DFT results

Formula & Space group & System & Theory & Result \\
\hline
CoNiSb6 & No. 12 & - & r2SCAN & electrons per atom (filled shells, Sb 5p) 3.3; band centre from the Fermi level (filled shells, Sb 5p) -3.63 eV \\
C40H24F4N2O8Rh2 & No. 2 & - & r²SCAN+rVV10 & bulk modulus 10 GPa \\
Rb2KCrF6 & No. 87 & - & r²SCAN+U & mean electron mass 8.40 m_e \\
YSnF7 & No. 4 & Mössbauer signal from 119Sn nuclei & r2SCAN & isomer shift against CaSnO3 or SnO2 (Sn) -0.40 mm/s; quadrupole splitting (Sn) 0.22 mm/s; field gradient Vzz (Sn) -2.44 ×10²¹ V/m²; field gradient's asymmetry (Sn) 0.81 \\
Ag2SeO4 & I-42m & - & r2SCAN & mean Bader charge (Ag) 0.71 e; mean Bader charge (Se) 2.90 e; mean Bader charge (O) -1.08 e \\
C24H30Cl4N4O2 & P-1 & - & r²SCAN+rVV10 shifted to the HSE06 gap & refractive index at long wavelengths 1.77; electronic permittivity 3.12; refractive index at 589 nm 1.82; birefringence at long wavelengths 0.360; birefringence at 589 nm 0.419; Abbe number 19 \\
BaVO2(AsO4) & No. 14 & - & r2SCAN & field gradient Vzz (Ba) -6.06 ×10²¹ V/m²; field gradient's asymmetry (Ba) 0.80; quadrupole coupling size (Ba) 34.6 MHz; highest NQR line (Ba) 19.1 MHz; field gradient Vzz (V) -6.59 ×10²¹ V/m²; field gradient's asymmetry (V) 0.25 \\
Gd2O2(CO3) & Cmcm & - & r2SCAN & theoretical band gap 4.44 eV \\
CsLiSrBr4 & P21/m & - & r²SCAN+rVV10 & energy above hull 25 meV/atom; cohesive energy 3.58 eV/atom; density 3.92 g/cm³ \\
CuAu2F12 & No. 15 & - & r2SCAN & mean electron mass 4.90 m_e \\
(NH3OH)C3H2O2N9 & No. 1 & - & r²SCAN+rVV10 & theoretical band gap 1.34 eV \\
Sc2BiN & No. 129 & - & r2SCAN & reflectance (450 nm) 43 %; reflectance (550 nm) 42 %; reflectance (633 nm) 41 %; reflectance (650 nm) 40 % \\